{"compound": "monoclinic Ta4OTe9I4", "space_group": "C2/c, No. 15", "method": "r2SCAN+rVV10", "energy offset between the first and second valence bands [eV]": 0.00}
{"compound": "orthorhombic Rb2H2Cl3F", "space_group": "Fmm2, No. 42", "method": "r2SCAN", "energy offset between the first and second valence bands [eV]": 0.31}
{"compound": "triclinic C18H14ClN3O3", "space_group": "P-1, No. 2", "method": "r2SCAN+rVV10", "energy offset between the first and second valence bands [eV]": 0.00}
{"compound": "trigonal CoSeCl", "space_group": "P3m1, No. 156", "method": "r2SCAN+rVV10", "energy offset between the first and second valence bands [eV]": 0.25}
{"compound": "monoclinic C5H12N2S", "space_group": "C2/c, No. 15", "method": "r2SCAN+rVV10", "energy offset between the first and second valence bands [eV]": 0.17}
{"compound": "monoclinic Na5GeP3", "space_group": "P21/c, No. 14", "method": "r2SCAN", "energy offset between the first and second valence bands [eV]": 0.00}
{"compound": "rhombohedral SrGeF6", "space_group": "R-3m, No. 166", "method": "r2SCAN", "energy offset between the first and second valence bands [eV]": 0.53}
{"compound": "trigonal SrAg2TeSe", "space_group": "P3m1, No. 156", "method": "r2SCAN+rVV10", "energy offset between the first and second valence bands [eV]": 0.00}
{"compound": "monoclinic TlBS3", "space_group": "P21/c, No. 14", "method": "r2SCAN", "energy offset between the first and second valence bands [eV]": 0.06}
{"compound": "α-K2Hg3Ge2S8", "method": "r2SCAN+rVV10", "energy offset between the first and second valence bands [eV]": 0.02}
{"compound": "C14H18Cl3NO2S", "space_group": "P21", "method": "r2SCAN+rVV10", "energy offset between the first and second valence bands [eV]": 0.08}
{"compound": "monoclinic K5H3F2", "space_group": "C2/m, No. 12", "method": "r2SCAN", "energy offset between the first and second valence bands [eV]": 0.08}
{"compound": "trigonal Cs3CdGe2Br9", "space_group": "P-3m1, No. 164", "method": "r2SCAN+rVV10", "energy offset between the first and second valence bands [eV]": 1.04}
{"compound": "rhombohedral NaBa3SbO6", "space_group": "R-3c, No. 167", "method": "r2SCAN", "energy offset between the first and second valence bands [eV]": 0.00}
{"compound": "monoclinic BaTe3O8", "space_group": "C2/c, No. 15", "method": "r2SCAN", "energy offset between the first and second valence bands [eV]": 0.00}
{"compound": "orthorhombic Cs3Cd(NO3)I4", "space_group": "Pnma, No. 62", "method": "r2SCAN+rVV10", "energy offset between the first and second valence bands [eV]": 0.00}